Compound	System	Functional	Remark	Result
amorphous SiO₂ with 4.1 OH/nm²	gain peak (mostly the O-H stretch of OH bonded to Si) in the infrared difference spectrum (after less before, reacting groups only, field normal to the surface, 20 cm-1 line width) of the step O-H* + (O)2HfCl2* → (O)3HfCl* + HCl (earlier: HfCl4 binds at O-H and loses Cl as HCl, then the grafted group loses Cl as HCl to another O-H), cell area 1.5 nm²	r2SCAN+rVV10	such values missed their lab check in r2SCAN+rVV10; one small patch, and a learned potential made the glass; the product may have lower forms	harmonic frequency 3852 cm^-1
SiMe3Cl adsorbed on amorphous Al2O3 with 7.2 OH per nm²	coverage 0.90 per nm², reacted: split into SiC3H9 (on O) and Cl (unbound), 1 Si-Cl bond opened	RPBE-D3//r2SCAN+rVV10	not checked against measurements; one small patch, and a learned potential made the glass; the surface is metastable, as it has a lower form; other products may be lower	energy change on reactive adsorption of the gas-phase molecule (negative if exothermic) -1.29 eV
cubic boron nitride	V_N-Hᵢ, lowest-energy structure taken separately for each charge	DD-r2SCAN	not checked against measurements	relaxation volume in charge state +1 with the Fermi level at the valence band maximum 2.2 Å³; relaxation volume ΔV_rel of the +1 charge state, Fermi energy at the conduction band edge 2.8 Å³; rate of change of the formation energy with equibiaxial tensile strain in (001), charge +1, Fermi level at the top of the valence band -87 meV/%; strain derivative of the defect formation energy for uniaxial stress along [110] (tensile strain positive), charge state +1, EF at the VBM, minimum over defect orientations -84 meV/%; max. dE_f/dε over orientations (uniaxial stress ∥ [110], tensile ε > 0, q = +1, EF = E_VBM) -4 meV/%
Si(100)-(2×1), with one Cl on each dimer atom	etch step (*Ge)SiCl3 → *GeCl + SiCl2(g) (SiCl2 leaving; once the site has reacted with 2 Cl2; Ge in place of two of the site's Si neighbours), 1.18 nm² cell	RPBE//r2SCAN+rVV10	r2SCAN+rVV10 missed its lab check on desorption; includes the strain of a crowded layer	reaction energy including product desorption -0.39 eV; E_des of the gaseous product -0.77 eV
the aqueous cleavage of the Si-N bond of Si(NHSiH3)2(OH)-NHSiH3 (a cluster model of silicon nitride) by HF with HCl	3 further explicit waters, etchant at 1 mol/L, its parts already together, associative path	PBE0-D3(BJ)/SMD//B3LYP-D4	this method missed its lab check; the change with temperature is unreliable; ωB97M-V's Si-N barriers are far below those from measured etch rates	log10 of the per-bond transition state theory rate in s⁻¹ at 80 °C with 1 M preformed etchant complex 5.8
chlorine incorporated in place of oxygen in an amorphous oxide of In, Ga and Zn in the atomic ratio 1:1:2	at an O site originally bonded to In at 2.04 Å, Zn at 2.07 Å, Zn at 2.10 Å, In at 2.17 Å, Fermi level at the conduction band minimum, against ½Cl2 and ½O2	r²SCAN	a learned potential made the glass; not checked against measurements; one site in one model; in a larger cell the conduction band may take its electrons; includes a lasting rearrangement of the glass	E^f (q = -1) 1.83 eV
aqueous-phase scission of the silicon–nitrogen bond in Si(CH₃)(NH₂)₂-NHSiH₃ (a molecular model for SiCN) by the HF₂⁻ ion	3 added explicit waters, c(etchant) = 1 mol/L, associative path instead of the lowest path located	r2SCAN-D4/SMD//B3LYP-D4	this method missed its lab check; ωB97M-V's Si-N barriers are far below those from measured etch rates	Gibbs free energy barrier at 25 °C (largest rise from the reactants or any preceding minimum) 70.3 kJ mol⁻¹
a-Ga₂O₃	Ga atom (bonded to 5 O; 3.43 Å from the defect) at interstitial H (charge +1; as a hydroxyl; nearest metals Ga at 2.4 Å, Ga at 2.6 Å, Ga at 2.6 Å, Ga at 3.1 Å and Ga at 3.4 Å)	r²SCAN	such values missed their lab check; a learned potential made the glass; includes a lasting rearrangement of the glass	nuclear quadrupole coupling constant C_Q of ⁷¹Ga -13.5 MHz; ηQ 0.70
amorphous silicon nitride with 20 at.% incorporated H (SiN:H, simulated as Si₄₄N₆₂H₂₆)	one CO molecule, min.-energy site, 1 cell, d(center–nearest atom) = 2.26 Å in pristine glass, min. contact d(C···H) = 2.28 Å	r2SCAN+rVV10	not checked against measurements; the glass is a bond-switching model; for the intact gas, which may also react with the glass	solution energy (relative to the free gas, negative if bound) -0.04 eV; zero-point energy correction to the solution energy 0.05 eV
Si₃₆O₇₅H₆ model of amorphous SiO₂ with a 1:6 OH-to-Si ratio	reaction Si-O + HF → Si-F + H-O of one molecule with one Si-O bond, one site chosen for a low-lying TS, d(Si–O) = 1.61 Å, ∠Si–O–Si = 130°, 4 O on the attacked Si, 2 Si on the leaving O	r2SCAN+rVV10	not checked against measurements; the glass is a bond-switching model	pre-reactive complex energy relative to the separated reactants (free molecule and empty glass) -0.53 eV
a-InGaZnO (In:Ga:Zn = 3:1:1)	Ga atom (bonded to 4 O; to 5 O without the defect; 2.30 Å from the defect) at an O vacancy (charge +2; the missing O was bonded to 1 In and 2 Ga; nearest metals Ga at 2.0 Å, In at 2.1 Å, Ga at 2.3 Å, Zn at 2.7 Å and In at 3.4 Å)	r²SCAN	such values missed their lab check; a learned potential made the glass	nuclear quadrupole coupling constant C_Q of ⁷¹Ga -13.7 MHz; ηQ 0.44
a free-standing (001) film of 6 cation layers cut from tetragonal (P42/nmc) HfO2	indexed on a 3.6 × 3.6 × 5.2 Å cell, with 3 H2O taken up on each face per 25 Å² cell	one-shot HSE06 on r2SCAN+rVV10 orbitals and geometries	not checked against measurements	bulk energy difference ΔE, parent phase minus monoclinic (P21/c) phase 155.5 meV per cation
Nb(110) whose terrace holds 4.9 Cl atoms per nm²	etch step *NbOCl + *Cl → NbOCl2(g) (the Nb is an adatom, and takes Cl from the terrace), 1.23 nm² surface cell	r2SCAN+rVV10	the open-shell product is less sure	ΔZPE of reaction with the products at infinite separation -0.05 eV
the gas-phase dissociative electron attachment e⁻ + WOBr4 → WOBr3 + Br⁻	-	r2SCAN-D4//ωB97X-D3(BJ)	not checked against measurements	thermochemical onset at 0 K -0.96 eV
B substitution for Si at the (113) TB of C54 TiSi₂	0.72 nm² of boundary area per solute atom, cell axes in order of increasing length a, b, c	RPBE	not checked against measurements; the fracture surfaces are metastable	free-surface minus interface segregation energy per solute atom (Rice-Wang, negative = embrittling), with the most stable site on either fracture surface -0.20 eV
amorphous InGaZnO4 of low density (4.75 g/cm³)	O atom (neighbours Ga at 1.90 Å (which has 4 O), Zn at 2.00 Å (4 O), In at 2.21 Å (5 O), In at 2.51 Å (5 O); 2.5 Å from the defect) at interstitial H (charge -1; as H on metal; nearest metals Ga at 1.6 Å, Ga at 2.0 Å, Ga at 2.8 Å, Zn at 3.3 Å and In at 3.4 Å)	LAK on r2SCAN geometries	such values missed their lab check; a learned potential made the glass; usually not the lowest form at this charge	¹⁷O QCC (C_Q) 3.10 MHz; ηQ 0.70